Calculated properties

Task: estimate the DD-PBE0 on HSE06 geometries result for the complex formed by an Y-on-Hf substitution and a H interstitial in zircon-type HfSiO4 (charge -1, spin 1/2, about C1 symmetry, nucleus: O with 1 Si at 1.65 Å and 2 Hf at 2.13 to 2.20 Å, 2.11 Å from the atom with the most spin) (remark: this charge is never the stable one).
Answer: isotropic ¹⁷O hyperfine coupling a -33.3 MHz, axial ¹⁷O hyperfine coupling b (A∥ = a + 2b) -9.07 MHz and net spin on the atom (in its Voronoi cell) 0.050 electrons

Task: estimate the PBE0-D3(BJ)//ωB97X-D3(BJ) result for the reactant adduct of the vapor-phase abstraction step IrH(CO)4 + NH2 → Ir(CO)4 + NH3 (multiplicity: doublet) (remark: not checked against measurements; strong spin-orbit coupling is left out).
Answer: enthalpy at 298 K relative to the separated reactants -7.4 kJ/mol

Task: estimate the r2SCAN+rVV10 result for Si(OEt)4 adsorbed on W(110), with half a layer of O in threefold hollows (2×1) (0.88 intact molecules per nm²).
Answer: net Bader charge on the adsorbate 0.03 e and work function change on adsorption -1.08 eV

Q: What does ωB97M-V/SMD//B3LYP-D4 give for the third transition state in the aqueous cleavage of the Si-N bond of SiF2-NH in the ring SiF2NH(SiH2NH)3 (a cluster model of silicon nitride) by HF (3 further explicit waters, etchant at 1 mol/L, associative path; at this point: Si-O forms)?
A: The Si-N Wiberg bond order (bond to the leaving group) is 0.49, the intrinsic atomic orbital charge on the central Si is 1.91 e, the intrinsic atomic orbital charge on the leaving N is -0.95 e and the Si-O Wiberg bond order (forming bond) is 0.15.

Q: What does HSE06 (partly with r2SCAN force constants) + T-matrix and Boltzmann transport give for a Ga-on-Si substitution in beta-Si3N4 (charge state 0, 1 unpaired electron, defect density 1e20 cm⁻³, isotropic average) (remark: the same calculation in r2SCAN missed its lab check; leaves out scattering by the defect's spin or reorientation; may not be converged in the phonon mesh; this method makes the pure crystal's conductivity far too high; a defect's relative effect may be much too large)?
A: The reduction of the lattice thermal conductivity at 300 K is 61 %.

Q: What does r2SCAN with half a core hole give for an O atom (neighbours Zn at 1.95 Å (which has 4 O), Zn at 2.03 Å (5 O), Zn at 2.11 Å (4 O), In at 2.19 Å (5 O); 1.75 Å from the defect) at an O vacancy (charge +2; the missing O was bonded to 1 In and 2 Zn; nearest metals Zn at 2.2 Å, In at 2.2 Å, Zn at 2.2 Å, Zn at 2.5 Å and Zn at 2.8 Å) in amorphous indium-zinc oxide (1:3 In:Zn) (remark: such values missed their lab check; a learned potential made the glass)?
A: The shift of the onset of the O K-edge absorption (relative to the same atom without the defect) is 0.07 eV and the shift of the centroid of the O K-edge absorption (relative to the same atom without the defect) is -0.67 eV.

Task: estimate the DFT-r2SCAN result for a Pt-on-Si substitution in 3C-SiC (N↑ − N↓ equivalent to 2 μB at q = 0 and 3 μB at q = -1) (remark: the spin is unsure; this method missed its lab check).
Answer: transition level above valence band (0/-1) 1.40 eV and transition level below conduction band (0/-1) 0.32 eV

Q: What does LAK on r2SCAN geometries give for an O atom (bonded to 3 In; 2.67 Å from the defect) at an O vacancy (charge 0; the missing O was bonded to 3 In; nearest metals In at 1.9 Å, In at 2.0 Å, In at 2.3 Å, In at 2.5 Å and In at 3.4 Å) in a-In2O3 (remark: such values missed their lab check; a learned potential made the glass; it may ionize in a larger cell; includes a lasting rearrangement of the glass)?
A: The quadrupole coupling C_Q of ¹⁷O is 5.32 MHz.

Q: What does DFT-r2SCAN give for an O atom (bonded to 2 Ga and 1 Zn; 3.76 Å from the defect) at interstitial H (charge -1; as H on metal; nearest metals Ga at 1.7 Å, Ga at 1.8 Å, Zn at 2.7 Å, Zn at 3.0 Å and Ga at 3.1 Å) in amorphous gallium-zinc oxide (2:1 Ga:Zn) (remark: not checked against measurements; a learned potential made the glass; usually not the lowest form at this charge; without the cell's charged background, about 0.2 eV higher per unit of positive charge; with the core hole its sign may differ)?
A: The initial-state O 1s binding-energy shift (relative to its element's mean in the defect-free film) is -0.02 eV and the initial-state O 1s binding-energy shift (relative to the same atom without the defect) is -0.04 eV.

Q: What does r2SCAN+rVV10 give for the etch step SOCl2(g) → Cl (on 2 Zr) + SOCl (on 1 O and 2 Zr), with the surface's Zr-O parted (SOCl2 breaking its S-Cl bond) on clean (001) facet of m-ZrO2 (surface area of 1.07 nm² per cell) (remark: the surface is metastable, as it has a lower form)?
A: The zero-point correction to the adsorption energy before reaction is 0.04 eV and the zero-point correction to the reaction energy (from the separated reactants to the product) is 0.07 eV.

Q: What does rev-vdW-DF2 give for the reaction RuO(EtCp)* → RuO* + (EtCp)* on Ru(10-11) (remark: this method missed its lab check; DFT didn't follow the whole path)?
A: The activation barrier from the adsorbed reactant is 1.21 eV.

Q: What does BEEF-vdW on rev-vdW-DF2 geometries give for an ordered monolayer of the aminosilane C10H17NSi (O-H* + R-SiMe2(NMe2) → O-SiMe2R* + HNMe2, R = phenyl) on hydroxylated rutile SnO2(110), with 4.7 terminal OH and 4.7 bridging OH per nm² (remark: this kind of calculation missed its lab check; sensitive to the slab's thickness)?
A: The packing density with the lowest energy per molecule (out of 2.33 and 3.11) is 2.33 molecules/nm².